Calculated properties

NaMgSb (space group P4/nmm) | HSEsol | net magnetic moment μ 0.0 Bohr magnetons per atom
Ge3N4 (space group Pmn21) | DFT (r2SCAN) | computed direct band gap 2.37 eV
MgPd3 (space group P63/mmc) | DFT (r2SCAN) | cell volume per atom 15 Å³ per atom
ilmenite-type ZnGeO3 (space group R-3) | r2SCAN+U | net magnetic moment μ 0.0 Bohr magnetons per atom
CsCuMgF6 (space group Cm) | r2SCAN+U | net magnetic moment μ 0.0 Bohr magnetons per atom
MnGaAlTe3Se (space group P3m1) | r2SCAN+rVV10 | incompressibility 32 GPa
LiGa4PbAs3 (space group P-43m), (210) surface | DFT (r2SCAN) | surface formation energy 0.4 J/m²
In4As2S3 (space group P1), spin-paired calculation | r2SCAN+rVV10 | crystallographic density Dx 4.73 g/cm3 | atomization energy per atom 3.41 eV/atom
GaV2O4 (space group C2/c) | r2SCAN+U | net magnetic moment μ 0.0 Bohr magnetons per atom
ScAl2B6 (space group P6/mmm) | DFT (r2SCAN) | crystallographic density Dx 3.38 g/cm3 | E_hull (compound itself excluded from the hull) 39 meV/atom | atomization energy per atom 5.70 eV/atom | density of states at the Fermi level 0.18 per eV per atom
NbAsS5 (space group P-1) | r2SCAN+rVV10 | computed VBM–CBM gap 0.3 eV
LuYMn4 (space group F-43m) | DFT (r2SCAN) | shear elastic modulus 50 GPa | Young's modulus (Y) 116 GPa
Mo4B (space group Pmmn) | DFT (r2SCAN) | cell volume per atom 14 Å³ per atom
ScAl3O6 (space group R3), (01-15) face | DFT (r2SCAN) | surface formation energy 1.9 J/m²
CuMgFeO3 (space group Cc) | r2SCAN+U | net magnetic moment μ 0.0 Bohr magnetons per atom
HfTc4C5 (space group P63/mmc) | DFT (r2SCAN) | shear elastic modulus 156 GPa | Young's modulus (Y) 406 GPa
SrFeAsO (space group Pm) | DFT (r2SCAN) | net magnetic moment μ 0.0 Bohr magnetons per atom
FePd6Au (space group Fm-3m), double counting: fixed, bands: r2scan, kelvin: 600 | r2SCAN+DMFT at 600 K with a fixed double counting, paramagnetic | Eg (DMFT, paramagnetic) 0.0 eV | maximum persistent local moment μ_loc (one Cartesian component, paramagnetic DMFT) 3.23 Bohr magnetons | maximum instantaneous local moment along a single axis (DMFT) 3.32 Bohr magnetons
PBrO4 (space group I-4) | DFT (r2SCAN) | cell volume per atom 13 Å³ per atom
Mn7Cu2Ga3 (space group Immm), (010) face | DFT (r2SCAN) | surface formation energy 1.4 J/m²
NaPd2 (space group Fd-3m) | DFT (r2SCAN) | cell volume per atom 18 Å³ per atom
Sc3MgSi (space group P4/nmm) | DFT (r2SCAN) (remark: the magnetic order is undecided) | net magnetic moment μ 0.1 Bohr magnetons per atom
Ca9SiSb2N2 (space group P-3m1) | DFT (r2SCAN) | net magnetic moment μ 0.0 Bohr magnetons per atom
Ni14Mn3Fe6Si7O40 (space group Cm) | DFT (r2SCAN) | crystallographic density Dx 5.26 g/cm3 | E_hull (compound itself excluded from the hull) 37 meV/atom | atomization energy per atom 5.45 eV/atom
VPd5 (space group P4/mmm), double counting: fixed, bands: pbesol, kelvin: 600 | PBEsol+DMFT at 600 K with a fixed double counting, paramagnetic | Eg (DMFT, paramagnetic) 0.0 eV | DMFT mass enhancement 1/Z 1.50 | γ per formula unit (DMFT) 12.9 mJ/(mol K²) | maximum persistent local moment μ_loc (one Cartesian component, paramagnetic DMFT) 0.87 Bohr magnetons | maximum instantaneous local moment along a single axis (DMFT) 2.09 Bohr magnetons
NbOBr2F (space group Imm2), (130) surface | r2SCAN+rVV10 | surface formation energy 0.2 J/m²
NeRuAs2 (space group P-3m1), no spin | r2SCAN+rVV10 | crystallographic density Dx 5.92 g/cm3 | atomization energy per atom 3.15 eV/atom | density of states at the Fermi level 0.573 per eV per atom
Ca2TiReO6 (space group P-1) | hybrid DFT (HSE06) | computed VBM–CBM gap 1.9 eV
NbVSe4 (space group P-6m2) | r2SCAN+rVV10 | maximum local moment m_max 1.11 Bohr magnetons | spontaneous magnetization 0.17 T | unsigned degree of spin polarisation at EF 28 % | energetic preference for ferromagnetism over the lowest-lying alternative ordering 20 meV per magnetic atom
BaCa2MnPHF4 (space group R3m) | DFT (r2SCAN) | ΔHf -2.8 eV/atom
ZnMoN2 (space group R3m) | hybrid DFT (HSE06) | computed direct band gap 2.73 eV
Li3ScNi2 (space group P6/mmm) | DFT (r2SCAN) | net magnetic moment μ 0.0 Bohr magnetons per atom